When Sn₄Ge₄SeSTe₆ (space group Cm) is calculated with rev-vdW-DF2, the ΔH_mix relative to Sn₂Ge₂STe₃ (Pm) and Sn₂Ge₂SeTe₃ (Pm) is 0.052 meV/atom.